Relaxed structures from a DFT study of these cases:
- an O vacancy with added 2 H near the interface of monoclinic HfO2(001) on amorphous SiO2
- an O vacancy near the interface of monoclinic HfO2(001) on amorphous SiO2

They can include metastable forms and reference structures, such as a clean host or a free molecule. Learned potentials proposed many of the starting structures, and made any amorphous part.

A periodic cell (H2Hf50O177Si39, charge +3, net moment 1 μB), relaxed in r2SCAN:
268
Lattice="11.4649 0 0 0.1224 11.5557 0 0 0 26.6217" pbc="T T T"
O 0.516 4.086 0.04
O 10.457 1.85 0.099
O 2.862 8.651 0.071
O 7.933 8.847 0.13
O 3.412 11.328 0.075
O 1.179 6.737 0.21
O 6.122 4.175 0.316
O 2.764 2.299 0.518
O 9.632 5.294 0.545
O 0.568 9.308 0.488
O 7.431 0.274 0.627
Hf 5.661 11.42 0.656
O 5.45 7.052 0.763
Hf 3.536 6.777 0.873
Hf 9.985 9.008 0.951
Hf 0.757 2.253 1.192
Hf 7.739 4.502 1.232
Hf 9.116 0.781 1.381
Hf 4.685 3.202 1.359
Hf 2.349 10.118 1.491
Hf 0.119 5.582 1.56
Hf 6.818 8.017 1.672
O 1.151 0.32 1.764
O 8.279 2.683 1.827
O 3.585 4.926 1.753
O 10.621 7.358 2.018
O 5.876 9.775 1.962
O 5.453 1.472 2.378
O 10.137 10.699 2.426
O 0.902 3.782 2.54
O 7.73 6.186 2.472
O 3.252 8.361 2.551
O 10.798 1.757 2.742
O 3.806 10.989 2.741
O 6.296 4.047 2.836
O 1.63 6.28 2.85
O 8.609 8.684 2.755
O 3.527 2.877 3.227
O 10.307 5.108 3.237
O 8.088 0.509 3.3
O 1.239 9.746 3.279
O 5.883 7.608 3.525
Hf 0.229 0.024 3.643
Hf 7.147 2.305 3.65
Hf 2.607 4.64 3.686
Hf 9.487 6.948 3.693
Hf 4.692 9.339 3.658
Hf 3.957 1.079 3.991
Hf 10.863 3.351 4.147
Hf 1.724 7.932 4.122
Hf 8.778 10.31 4.079
Hf 6.315 5.693 4.173
O 1.944 0.806 4.404
O 8.853 3.012 4.517
O 4.325 5.4 4.5
O 11.195 7.568 4.587
O 6.685 9.776 4.59
H 6.814 8.818 4.698
O 5.887 1.254 5.034
O 1.31 3.63 5.106
O 8.218 5.897 5.141
O 10.562 10.545 5.071
O 3.613 8.248 5.152
O 11.153 1.455 5.35
O 4.399 10.719 5.29
O 6.589 3.765 5.391
O 2.054 6.077 5.432
O 8.904 8.372 5.41
O 3.625 2.047 5.899
O 1.354 8.971 5.946
O 8.255 11.241 5.95
O 10.496 4.369 5.975
O 5.974 6.677 6.078
Hf 1.601 1.749 6.282
Hf 8.486 4.015 6.342
Hf 6.231 11.129 6.269
Hf 3.917 6.355 6.37
Hf 10.847 8.595 6.361
Hf 9.91 0.404 6.733
Hf 5.307 2.796 6.743
Hf 3.102 9.646 6.726
Hf 0.776 5.046 6.794
Hf 7.772 7.244 6.826
O 2.206 11.453 7.045
O 8.974 2.205 7.141
O 4.388 4.558 7.164
O 11.317 6.845 7.255
O 6.22 1.069 7.678
O 1.67 3.348 7.719
O 10.906 10.253 7.684
O 8.588 5.619 7.799
O 4.04 7.957 7.766
O 0.121 1.27 7.947
O 4.958 10.451 7.872
O 7.033 3.621 8.017
O 9.352 8.183 8.036
O 2.454 5.925 8.059
O 8.841 0.059 8.545
O 2.067 9.296 8.521
O 4.284 2.435 8.558
O 11.172 4.697 8.644
O 6.743 7.099 8.734
Hf 7.952 1.891 8.934
Hf 1.143 11.126 8.884
Hf 3.317 4.217 9.011
Hf 5.548 8.698 8.989
H 7.387 10.639 8.987
Hf 10.251 6.486 9.097
Hf 4.71 0.612 9.308
Hf 0.186 2.881 9.398
O 7.377 9.763 9.414
Hf 9.562 9.779 9.382
Hf 7.099 5.19 9.496
Hf 2.467 7.533 9.502
O 2.752 0.225 9.675
O 9.657 2.433 9.883
O 5.099 4.886 9.876
O 0.535 7.085 9.962
O 11.36 10.127 10.232
O 6.622 0.809 10.262
O 2.046 3.155 10.319
O 8.979 5.401 10.441
O 4.427 7.696 10.406
O 0.487 0.979 10.546
O 5.171 10.186 10.517
O 7.354 3.284 10.558
O 2.839 5.584 10.676
O 9.717 7.969 10.687
O 4.352 1.597 11.073
O 8.993 10.882 11.115
O 2.146 8.807 11.152
O 11.266 3.844 11.277
O 6.714 6.026 11.538
Hf 2.328 1.189 11.563
Hf 9.239 3.609 11.641
Hf 7.053 10.509 11.625
Hf 4.706 5.857 11.707
Hf 6.152 2.188 11.838
Hf 0.149 8.234 11.772
Hf 10.768 11.535 11.864
O 7.395 8.672 12.026
Hf 3.897 9.432 11.955
Hf 1.562 4.566 12.092
Hf 8.409 7.003 12.35
O 3.088 11.123 12.351
O 5.009 3.822 12.526
O 1.48 6.85 12.623
O 10.981 9.821 12.716
O 9.66 1.651 12.81
O 7.259 0.648 12.89
O 2.555 2.854 12.865
O 4.037 7.648 13.018
O 0.749 0.634 13.117
O 7.625 3.048 13.078
O 9.325 4.943 13.113
O 10.482 7.046 13.132
O 5.518 10.485 13.113
O 3.283 5.352 13.329
O 4.8 1.553 13.609
Si 4.003 3.051 13.596
Si 8.28 1.691 13.697
O 0.446 4.749 13.671
Si 2.732 6.857 13.651
Si 10.574 5.58 13.963
Si 5.065 0.015 14.29
O 8.057 7.06 14.286
O 1.622 9.817 14.256
Si 0.888 11.301 14.475
O 10.831 11.08 15.029
O 3.866 3.446 15.101
O 2.311 7.415 15.105
O 3.969 10.956 15.102
O 8.235 1.665 15.308
O 6.18 0.249 15.408
O 10.391 5.425 15.549
O 8.95 9.21 15.475
Si 1.599 8.81 15.557
O 1.603 0.444 15.682
Si 8.225 7.76 15.735
O 11.498 8.674 15.908
Si 10.346 9.835 15.98
Si 6.909 1.394 16.281
Si 2.94 11.125 16.335
O 6.022 2.754 16.421
O 6.761 7.911 16.365
Si 4.62 3.588 16.522
O 4.776 5.177 16.73
O 2.409 9.624 16.711
O 9.056 7.003 16.926
Si 10.257 5.93 17.09
O 10.216 10.382 17.47
O 3.476 0.347 17.565
O 3.575 2.995 17.581
O 0.174 6.626 17.559
O 4.582 7.723 17.63
O 7.197 0.798 17.745
Si 6.09 8.334 17.766
Si 4.213 6.161 17.905
O 6.322 9.92 17.863
O 2.634 6.003 18.092
O 9.992 4.776 18.232
Si 3.108 1.697 18.409
O 1.527 1.682 18.693
Si 7.03 11.079 18.747
Si 1.228 6.398 18.764
O 6.683 7.686 19.144
Si 10.068 10.601 19.058
O 5.006 5.657 19.22
O 8.474 10.682 19.379
O 10.746 0.384 19.452
O 1.389 7.742 19.628
O 3.992 1.719 19.739
Si 10.719 4.417 19.68
O 0.666 5.212 19.705
Si 0.391 1.486 19.842
O 11.029 2.861 19.931
O 10.77 9.375 19.854
O 5.941 11.352 19.905
Si 6.169 6.43 20.026
O 7.409 5.457 20.325
Si 0.741 8.938 20.472
O 1.816 10.162 20.463
Si 4.827 0.764 20.729
O 9.823 4.872 20.954
O 1.179 1.04 21.213
O 5.48 6.816 21.458
O 5.863 1.678 21.557
Si 8.348 5.009 21.561
Si 2.183 11.27 21.601
O 3.794 11.553 21.608
O 5.241 4.175 21.965
O 0.519 8.506 22.029
O 7.771 3.587 22.156
Si 6.272 2.991 22.37
Si 5.037 5.684 22.523
O 8.299 6.17 22.726
O 1.673 10.636 23.039
O 3.535 5.789 23.058
Si 0.721 9.342 23.39
O 5.969 5.821 23.849
O 6.07 2.502 23.922
Si 7.368 6.575 23.997
O 10.755 9.791 23.995
O 10.097 0.696 24.333
O 7.104 8.142 24.282
O 11.205 2.992 24.402
O 1.692 4.686 24.355
Si 3.213 5.162 24.515
O 8.248 10.415 24.526
O 3.521 1.434 24.579
O 1.316 8.388 24.568
O 10.685 5.505 24.761
Si 9.782 10.763 24.806
Si 4.803 2.434 24.887
O 4.114 3.884 24.972
Si 0.312 4.362 25.04
Si 11.058 1.622 25.188
O 8.101 6.003 25.349
Si 7.254 9.395 25.296
O 1.097 1.101 25.684
O 3.453 6.233 25.657
Si 9.652 6.196 25.777
O 5.918 10.162 25.759
Si 2.738 1.106 25.956
O 10.117 7.705 26.026
Si 1.366 8.211 26.157
O 5.199 1.825 26.374
O 9.945 10.778 26.443

A periodic cell (H2Hf50O177Si39, charge +3, net moment 1 μB), relaxed in r2SCAN:
268
Lattice="11.4649 0 0 0.1224 11.5557 0 0 0 26.6217" pbc="T T T"
O 0.515 4.087 0.035
O 10.459 1.85 0.082
O 2.855 8.643 0.074
O 7.926 8.836 0.137
O 3.408 11.32 0.059
O 1.168 6.734 0.202
O 6.109 4.162 0.29
O 2.76 2.289 0.501
O 9.645 5.29 0.548
O 0.563 9.306 0.479
O 7.432 0.265 0.614
Hf 5.662 11.418 0.64
O 5.42 7.026 0.847
Hf 3.497 6.764 0.901
Hf 9.985 9.007 0.949
Hf 0.754 2.256 1.18
Hf 7.739 4.494 1.184
Hf 4.675 3.186 1.335
Hf 9.123 0.773 1.357
Hf 2.345 10.123 1.478
Hf 0.117 5.582 1.562
O 1.148 0.323 1.747
O 3.576 4.901 1.745
Hf 6.819 8.013 1.678
O 8.278 2.681 1.792
O 10.613 7.357 2.015
O 5.872 9.769 1.952
O 5.454 1.464 2.363
O 10.14 10.693 2.409
O 0.901 3.785 2.535
O 7.715 6.158 2.459
O 3.264 8.38 2.555
O 10.796 1.76 2.728
O 3.801 11.009 2.727
O 6.286 4.021 2.798
O 1.664 6.292 2.823
O 8.605 8.675 2.765
O 3.537 2.88 3.22
O 10.315 5.121 3.246
O 8.104 0.512 3.276
O 1.245 9.753 3.267
Hf 0.239 0.037 3.636
Hf 7.156 2.28 3.624
O 5.938 7.635 3.591
Hf 4.688 9.387 3.643
Hf 2.613 4.635 3.683
Hf 9.497 6.955 3.707
Hf 3.964 1.09 3.999
Hf 10.863 3.35 4.143
Hf 6.322 5.609 4.108
Hf 1.738 7.947 4.112
Hf 8.799 10.318 4.078
O 1.952 0.813 4.396
O 8.835 3.03 4.495
O 4.323 5.429 4.504
H 6.834 8.837 4.478
O 11.211 7.586 4.566
O 6.705 9.806 4.566
O 5.904 1.277 5.029
O 10.584 10.563 5.049
O 1.305 3.642 5.097
O 8.156 5.935 5.153
O 3.654 8.252 5.155
O 11.16 1.475 5.336
O 4.42 10.741 5.282
O 6.569 3.823 5.376
O 2.02 6.088 5.426
O 8.945 8.386 5.418
H 5.68 7.599 5.461
O 3.625 2.072 5.887
O 1.386 8.966 5.93
O 8.271 11.257 5.925
O 10.476 4.377 5.958
O 5.91 6.848 6.036
Hf 1.604 1.747 6.289
Hf 8.479 4.011 6.343
Hf 6.263 11.133 6.284
Hf 3.792 6.349 6.423
Hf 10.886 8.613 6.369
Hf 9.922 0.415 6.73
Hf 5.306 2.807 6.747
Hf 0.738 5.037 6.807
Hf 3.122 9.655 6.75
Hf 7.874 7.271 6.88
O 2.207 11.455 7.036
O 8.966 2.214 7.122
O 4.421 4.602 7.168
O 11.31 6.852 7.251
O 10.894 10.262 7.649
O 6.205 1.087 7.658
O 1.667 3.348 7.707
O 8.622 5.612 7.782
O 4.016 7.946 7.773
O 0.119 1.273 7.937
O 4.972 10.438 7.858
O 7.032 3.628 8.001
O 9.351 8.177 8.044
O 2.428 5.912 8.052
O 8.843 0.084 8.517
O 4.28 2.446 8.54
O 2.048 9.303 8.508
O 11.172 4.696 8.639
O 6.697 7.03 8.631
Hf 7.938 1.879 8.937
Hf 1.109 11.114 8.893
Hf 3.325 4.218 9.023
Hf 5.642 8.75 9.018
Hf 10.267 6.496 9.137
Hf 4.713 0.603 9.31
Hf 0.18 2.879 9.401
Hf 9.402 9.835 9.383
Hf 7.104 5.189 9.5
Hf 2.5 7.559 9.513
O 7.383 9.55 9.627
O 2.736 0.235 9.657
O 9.655 2.431 9.87
O 5.106 4.875 9.887
O 0.556 7.079 9.954
O 6.605 0.837 10.248
O 11.289 10.137 10.204
O 2.047 3.173 10.309
O 8.988 5.371 10.413
O 4.46 7.721 10.409
O 0.485 0.986 10.54
O 5.127 10.226 10.509
O 7.353 3.288 10.552
O 2.855 5.604 10.664
O 9.717 7.924 10.723
O 4.336 1.612 11.057
O 2.137 8.824 11.129
O 8.978 10.935 11.122
O 11.272 3.844 11.273
O 6.729 6.083 11.515
Hf 2.324 1.203 11.555
Hf 9.237 3.604 11.638
Hf 7.061 10.466 11.594
Hf 4.718 5.877 11.702
Hf 6.147 2.182 11.83
Hf 0.129 8.235 11.762
Hf 10.768 11.531 11.85
Hf 3.886 9.457 11.955
Hf 1.562 4.585 12.088
O 7.486 8.729 12.279
O 3.053 11.135 12.345
Hf 8.419 7.019 12.414
O 5.016 3.839 12.517
O 1.483 6.855 12.601
O 10.984 9.822 12.708
O 9.653 1.651 12.794
O 7.24 0.651 12.871
O 2.557 2.872 12.855
O 4.031 7.665 13.01
O 0.731 0.642 13.122
O 7.623 3.052 13.066
O 9.352 4.936 13.105
O 5.486 10.5 13.085
O 10.494 7.056 13.174
O 3.289 5.365 13.317
O 4.796 1.569 13.596
Si 4.006 3.072 13.585
Si 2.729 6.867 13.638
Si 8.27 1.684 13.676
O 0.463 4.76 13.677
Si 10.583 5.577 13.979
Si 5.059 0.025 14.269
O 1.613 9.816 14.254
O 8.085 6.965 14.357
Si 0.87 11.298 14.472
O 10.814 11.06 15.024
O 3.874 3.466 15.092
O 2.306 7.412 15.095
O 3.952 10.986 15.081
O 8.23 1.657 15.289
O 6.171 0.243 15.393
O 8.956 9.166 15.499
O 10.396 5.396 15.564
Si 1.602 8.809 15.554
O 1.576 0.434 15.69
Si 8.242 7.716 15.777
O 11.509 8.668 15.929
Si 10.345 9.818 15.985
Si 6.909 1.385 16.263
Si 2.933 11.128 16.323
O 6.021 2.744 16.413
O 6.776 7.873 16.401
Si 4.626 3.585 16.515
O 4.794 5.17 16.747
O 2.428 9.618 16.699
O 9.077 6.976 16.976
Si 10.275 5.899 17.107
O 10.217 10.384 17.47
O 3.469 0.344 17.559
O 3.574 2.989 17.569
O 0.201 6.588 17.56
O 7.205 0.79 17.727
O 4.588 7.715 17.652
Si 6.095 8.328 17.784
Si 4.233 6.149 17.923
O 6.329 9.915 17.855
O 2.656 5.978 18.122
O 10.013 4.749 18.254
Si 3.107 1.695 18.4
O 1.527 1.685 18.696
Si 7.038 11.077 18.733
Si 1.245 6.377 18.776
Si 10.072 10.599 19.056
O 5.032 5.653 19.238
O 6.685 7.705 19.176
O 8.478 10.683 19.378
O 10.754 0.378 19.459
O 1.393 7.732 19.626
O 3.992 1.716 19.732
Si 10.736 4.405 19.703
O 0.68 5.203 19.73
Si 0.399 1.477 19.849
O 10.774 9.37 19.851
O 5.948 11.352 19.891
O 11.039 2.85 19.966
Si 6.184 6.439 20.046
O 7.43 5.474 20.347
Si 0.745 8.931 20.464
O 1.825 10.15 20.459
Si 4.832 0.759 20.715
O 9.839 4.864 20.978
O 1.192 1.027 21.217
O 5.865 1.675 21.546
O 5.492 6.816 21.481
Si 8.362 5.003 21.576
Si 2.197 11.257 21.595
O 3.807 11.542 21.6
O 5.237 4.171 21.963
O 0.522 8.499 22.023
O 7.771 3.582 22.157
Si 6.271 2.986 22.36
Si 5.041 5.677 22.531
O 8.314 6.15 22.759
O 1.69 10.624 23.036
O 3.543 5.795 23.074
Si 0.73 9.336 23.38
O 6.065 2.496 23.913
O 5.973 5.791 23.862
Si 7.367 6.549 24.017
O 10.767 9.792 23.99
O 10.087 0.694 24.323
O 7.101 8.117 24.298
O 11.216 2.99 24.39
O 1.69 4.707 24.36
Si 3.216 5.165 24.526
O 8.252 10.392 24.518
O 3.515 1.425 24.562
O 1.319 8.379 24.561
O 10.674 5.496 24.755
Si 9.783 10.757 24.794
Si 4.795 2.425 24.871
O 4.101 3.871 24.973
Si 0.311 4.362 25.034
Si 11.058 1.617 25.171
Si 7.254 9.38 25.294
O 8.091 5.982 25.383
O 1.093 1.088 25.666
O 3.466 6.221 25.681
Si 9.653 6.192 25.78
O 5.918 10.15 25.751
Si 2.731 1.095 25.938
O 10.107 7.704 26.018
Si 1.362 8.208 26.149
O 5.194 1.808 26.356
O 9.941 10.774 26.433

A periodic cell (H2Hf50O177Si39, charge +3, net moment 1 μB), relaxed in r2SCAN:
268
Lattice="11.4649 0 0 0.1224 11.5557 0 0 0 26.6217" pbc="T T T"
O 0.522 4.077 0.031
O 10.456 1.842 0.086
O 2.863 8.648 0.079
O 7.937 8.834 0.14
O 3.409 11.315 0.07
O 1.175 6.734 0.206
O 6.095 4.159 0.26
O 2.751 2.283 0.496
O 9.657 5.281 0.545
O 0.57 9.303 0.49
O 7.424 0.278 0.599
Hf 5.656 11.408 0.641
O 5.456 7.035 0.757
Hf 3.539 6.787 0.884
Hf 9.991 9 0.944
Hf 7.73 4.506 1.142
Hf 0.75 2.24 1.186
Hf 4.656 3.198 1.306
Hf 9.113 0.765 1.356
Hf 2.369 10.111 1.51
Hf 0.128 5.576 1.555
O 3.581 4.925 1.743
Hf 6.819 7.997 1.679
O 1.147 0.313 1.769
O 8.268 2.696 1.772
O 10.615 7.345 2.007
O 5.915 9.772 1.958
O 5.447 1.485 2.344
O 7.724 6.147 2.44
O 10.1 10.677 2.413
O 0.896 3.774 2.533
O 3.283 8.387 2.566
O 10.78 1.746 2.735
O 3.847 10.995 2.734
O 6.264 4.043 2.764
O 1.648 6.286 2.84
O 8.605 8.649 2.753
O 3.519 2.881 3.195
O 10.312 5.11 3.244
O 8.077 0.519 3.267
O 1.225 9.748 3.271
O 5.872 7.58 3.524
Hf 0.201 0.016 3.64
Hf 7.122 2.304 3.562
Hf 2.614 4.642 3.679
Hf 9.507 6.948 3.7
Hf 4.801 9.387 3.694
Hf 3.949 1.096 3.972
Hf 10.858 3.346 4.136
Hf 6.321 5.618 4.087
Hf 1.765 7.951 4.102
Hf 8.672 10.267 4.051
O 1.937 0.812 4.383
O 8.822 2.991 4.496
O 4.327 5.41 4.513
O 11.211 7.582 4.563
O 6.657 9.925 4.632
O 5.894 1.302 5.021
O 1.304 3.65 5.093
O 8.163 5.939 5.138
O 10.478 10.581 5.075
O 3.654 8.259 5.165
O 11.179 1.471 5.348
H 5.808 7.619 5.337
O 4.319 10.766 5.311
O 6.572 3.831 5.361
O 2.033 6.096 5.433
O 8.94 8.413 5.427
H 7.962 0.883 5.65
O 3.624 2.083 5.869
O 1.365 8.983 5.912
O 8.237 11.511 5.89
O 10.475 4.369 5.951
O 5.924 6.906 5.999
Hf 1.635 1.751 6.276
Hf 8.479 4.011 6.329
Hf 6.119 11.068 6.253
Hf 3.816 6.358 6.409
Hf 10.875 8.607 6.354
Hf 5.316 2.802 6.731
Hf 10.054 0.42 6.789
Hf 0.747 5.037 6.797
Hf 3.083 9.638 6.754
Hf 7.864 7.284 6.856
O 8.973 2.194 7.103
O 2.185 11.455 7.05
O 4.446 4.61 7.17
O 11.308 6.848 7.243
O 6.195 1.07 7.641
O 1.667 3.343 7.703
O 10.93 10.244 7.664
O 8.613 5.62 7.761
O 4.006 7.938 7.784
O 4.925 10.419 7.864
O 0.125 1.268 7.957
O 7.045 3.613 7.987
O 2.432 5.903 8.047
O 9.349 8.178 8.041
O 8.85 0.055 8.49
O 4.275 2.441 8.524
O 2.032 9.286 8.517
O 11.171 4.693 8.629
O 6.686 7.029 8.61
Hf 7.939 1.859 8.919
Hf 1.13 11.097 8.923
Hf 3.335 4.218 9.012
Hf 5.637 8.745 9.024
Hf 10.268 6.495 9.124
Hf 4.722 0.607 9.303
Hf 0.186 2.89 9.409
Hf 9.4 9.82 9.394
Hf 7.108 5.187 9.48
Hf 2.503 7.541 9.514
O 7.382 9.536 9.641
O 2.748 0.228 9.668
O 9.657 2.418 9.858
O 5.112 4.87 9.884
O 0.554 7.072 9.954
O 6.61 0.831 10.239
O 11.289 10.131 10.217
O 2.052 3.177 10.308
O 8.989 5.36 10.39
O 4.465 7.717 10.413
O 0.494 0.984 10.549
O 7.354 3.282 10.536
O 5.129 10.225 10.511
O 2.863 5.604 10.66
O 9.717 7.919 10.721
O 4.342 1.62 11.047
O 2.14 8.823 11.128
O 8.979 10.939 11.118
O 11.273 3.846 11.266
O 6.738 6.086 11.505
Hf 2.331 1.205 11.56
Hf 9.235 3.602 11.623
Hf 7.062 10.464 11.598
Hf 4.728 5.875 11.698
Hf 6.151 2.184 11.82
Hf 0.13 8.233 11.762
Hf 10.77 11.528 11.857
Hf 3.886 9.457 11.955
Hf 1.568 4.587 12.085
O 7.497 8.734 12.294
Hf 8.421 7.02 12.419
O 3.057 11.137 12.35
O 5.023 3.84 12.515
O 1.487 6.853 12.598
O 10.98 9.817 12.713
O 9.655 1.653 12.79
O 7.241 0.655 12.865
O 2.562 2.875 12.855
O 4.035 7.666 13.009
O 0.732 0.639 13.129
O 7.627 3.055 13.055
O 9.355 4.935 13.091
O 5.488 10.5 13.086
O 10.497 7.053 13.176
O 3.294 5.364 13.312
O 4.797 1.57 13.591
Si 4.013 3.075 13.583
Si 2.735 6.866 13.636
Si 8.271 1.688 13.67
O 0.464 4.756 13.671
Si 10.583 5.57 13.974
Si 5.06 0.027 14.267
O 1.615 9.813 14.255
O 8.088 6.956 14.361
Si 0.872 11.294 14.478
O 10.816 11.054 15.03
O 3.883 3.471 15.089
O 2.31 7.408 15.093
O 3.955 10.989 15.083
O 8.231 1.663 15.282
O 6.175 0.246 15.388
O 8.96 9.157 15.5
O 10.393 5.383 15.559
Si 1.607 8.805 15.555
O 1.577 0.429 15.697
Si 8.247 7.707 15.781
O 11.515 8.662 15.933
Si 10.348 9.81 15.99
Si 6.913 1.386 16.26
Si 2.937 11.124 16.326
O 6.025 2.744 16.414
O 6.782 7.862 16.408
Si 4.63 3.585 16.516
O 2.436 9.613 16.698
O 4.798 5.168 16.753
O 9.087 6.968 16.976
Si 10.281 5.886 17.104
O 10.219 10.371 17.476
O 3.472 0.34 17.563
O 3.574 2.985 17.564
O 0.212 6.569 17.55
O 7.211 0.788 17.722
O 4.594 7.714 17.658
Si 6.102 8.325 17.788
O 6.338 9.912 17.85
Si 4.24 6.148 17.931
O 2.664 5.975 18.134
O 10.015 4.742 18.256
Si 3.108 1.693 18.4
O 1.528 1.685 18.694
Si 7.041 11.076 18.729
Si 1.247 6.371 18.776
Si 10.073 10.595 19.061
O 5.044 5.652 19.243
O 6.691 7.708 19.183
O 8.479 10.685 19.38
O 10.756 0.375 19.455
O 1.384 7.73 19.621
O 3.992 1.718 19.732
Si 10.737 4.4 19.708
O 0.681 5.199 19.733
Si 0.401 1.474 19.848
O 10.771 9.37 19.864
O 5.945 11.351 19.881
O 11.041 2.846 19.968
Si 6.192 6.441 20.054
O 7.439 5.478 20.357
Si 0.745 8.926 20.469
O 1.826 10.144 20.46
Si 4.833 0.757 20.71
O 9.842 4.859 20.984
O 1.195 1.023 21.215
O 5.871 1.67 21.538
O 5.498 6.815 21.488
Si 8.367 4.998 21.586
Si 2.199 11.252 21.595
O 3.809 11.539 21.596
O 5.24 4.168 21.955
O 0.529 8.493 22.028
O 7.772 3.574 22.159
Si 6.27 2.981 22.357
Si 5.043 5.671 22.532
O 8.318 6.136 22.778
O 1.693 10.621 23.036
O 3.543 5.787 23.068
Si 0.733 9.333 23.385
O 6.052 2.49 23.906
O 5.972 5.776 23.867
Si 7.365 6.534 24.032
O 10.768 9.79 23.988
O 10.079 0.69 24.325
O 1.682 4.706 24.346
O 7.103 8.1 24.311
O 11.222 2.974 24.391
Si 3.208 5.16 24.52
O 8.25 10.379 24.517
O 3.502 1.411 24.558
O 1.323 8.384 24.57
O 10.669 5.48 24.749
Si 9.78 10.75 24.794
Si 4.782 2.414 24.863
O 4.084 3.86 24.97
Si 0.311 4.351 25.032
Si 11.055 1.605 25.176
Si 7.257 9.369 25.303
O 8.089 5.962 25.401
O 1.087 1.067 25.674
O 3.456 6.218 25.672
Si 9.659 6.183 25.779
O 5.918 10.139 25.757
Si 2.726 1.082 25.938
O 10.111 7.696 26.009
Si 1.368 8.211 26.158
O 5.181 1.8 26.347
O 9.942 10.77 26.432
